DFT results

We ran r²SCAN on ordered Cd0.5Zn0.5S (space group R3m, no. 160) and found that its volume is 22.4 Å³ per atom. When W4VRu (space group P4/mmm, no. 123) is calculated with HSE12s, the density of states within about 0.2 eV of the Fermi level is 0.593 states/eV per atom. When Mn3Pt2 (space group P4/mmm, no. 123) (uniaxial [100] strain of -2%) is calculated with WC (remark: not the ground state; doubtful), the net magnetic moment is 1.75 μB per atom. We ran HLE16 on ordered Cs0.75Rb1.25Se (space group Pm, no. 6) and found that its mean electron effective mass is 0.41 electron masses. When Eu2PdCuP2 (space group P-6m2) (on the lattice of Ca2PdCuP2) is calculated with HSE, the calculated band gap is 0.00 eV. When SrCaAuBi (space group F-43m, no. 216) is calculated with BEEF-vdW, the lowest optical phonon at the zone centre (negative if imaginary) is 40.87 cm⁻¹. When WTaS2Se2 (space group P-6m2, no. 187) is calculated with HSE06+D3(BJ), the formation energy is -0.91 eV per atom. We ran GGA-PBEsol on LiMg2NTe (space group P4/mmm, no. 123) and found that its mean electron effective mass is 0.14 electron masses.